First-principles data

We ran r2SCAN meta-GGA on the complex formed by hydrogen in an interstitial position and substitutional yttrium on the germanium site in alpha-quartz germania (charge 0, atom: Y with 4 O at 2.07 to 2.30 Å, part of the defect) and found that its net Bader charge on Y in the ground state is 2.25 e.

We ran RPBE//rev-vdW-DF2 on the reaction SiHCl3* → SiCl3* + H* on Si-terminated C54-TiSi2(111) precovered with 3.9 (Cp) per nm² (1.82 nm² cell) (remark: the layer has a lower arrangement that the search missed; DFT didn't follow the whole path; the saddle is mainly another motion than the bond's breaking) and found that its transition-state energy relative to the gas-phase reactant is 2.51 eV.

We ran PBEsol on HSE06 geometries on the complex formed by a missing indium atom and substitutional nitrogen on the oxygen site in IGZO [P2/m, monoclinic] (Ga and Zn ordered in rows, charge +1, spin 1/2, on the In site with 6 O at a mean 2.19 Å and the O site with 1 Ga and 3 In at a mean 2.15 Å, about C1 symmetry, nucleus: In with 6 O at 2.08 to 2.44 Å, 3.32 Å from the atom with the most spin) and found that its e²Qq/h of ¹¹⁵In is 253 MHz and its net unpaired spin inside the atomic Voronoi polyhedron is 0.014 electrons.

When C on O's site next to a vacancy of O in HfO2 [Pca21] (charge +1, spin 1/2, on the O site with 4 Hf at a mean 2.18 Å and the O site with 4 Hf at a mean 2.18 Å, about C1 symmetry, nucleus: Hf with 6 O at 2.06 to 2.34 Å and 1 C at 2.44 Å, 2.44 Å from the atom with the most spin) is calculated with PBEsol on HSE06 geometries (remark: this charge is never the stable one; the electron may be partly the host's own), the net unpaired spin inside the atomic Voronoi polyhedron is 0.036 electrons.

When near-interface oxygen vacancy in a-Al₂O₃/a-SiO₂ (0.9 Å into the amorphous SiO2 from interface 1, total charge 0, reaction: Si-Si + HF → Si-F + H-Si) is calculated with HISS (remark: one path at one site in one model; not checked against measurements), the forward reaction barrier is 2.04 eV, the E_a,rev is 2.04 eV and the reaction energy is 0.00 eV.

When the reaction AlH3(N(CH3)3)* → AlH2(N(CH3)3)* + H* on Al-terminated θ-CuAl2(001) precovered with 2.2 Me-amd per nm² (1.83 nm² cell, Me-amd: N,N'-dimethylacetamidinate) is calculated with rev-vdW-DF2 (remark: the layer has a lower arrangement that the search missed; the layer rearranges into a higher form than its reference, and a lower one may exist), the d_TS(Al-H), breaking bond is 2.80 Å, the magnitude of the TS imaginary frequency with the slab atoms held fixed is 317 cm^-1, the Q_ads^TS (Bader, net) is -1.18 e and the change in forward activation energy on including zero-point energy is -0.09 eV.

We ran r2SCAN ΔSCF on r2SCAN+rVV10 geometries on a surface Si atom (bonded to 3 O, and to O of the adsorbate; 1.6 Å below the adsorbate-free surface's top heavy atom) beside reacted Hf(OiPr)4 (split into C9H21HfO3 (on O) and C3H7O (on Si)) on amorphous SiO2 with 4.1 OH per nm² (coverage 0.34 per nm²) (remark: its lab check passed, but had no case like this; one small patch, and a learned potential made the glass; the surface is metastable, as it has a lower form; other products may be lower) and found that its Si 2p3/2 core-level binding energy (CLBE, from the surface's pre-adsorption vacuum level, aligned to one measured peak) is 108.80 eV, its Si 2p3/2 CLS relative to the substrate component is -0.06 eV, its Si 2p3/2 XPS shift due to initial-state effects, measured from the substrate's own peak is -0.04 eV and its final-state relaxation term in BE(Si 2p3/2) − BE(substrate Si 2p3/2) is -0.02 eV.

We ran HSE06 on r2SCAN geometries on a Ga atom (bonded to 4 O; 2.71 Å from the defect) at an O vacancy (charge +2; the missing O was bonded to 3 Ga; nearest metals Ga at 2.0 Å, Ga at 2.1 Å, Ga at 2.7 Å, Ga at 2.7 Å and Zn at 3.2 Å) in a-GaZnO (Ga:Zn = 5:1) (remark: such values missed their lab check; a learned potential made the glass) and found that its quadrupole interaction constant C_Q of the ⁷¹Ga nucleus is -28.4 MHz.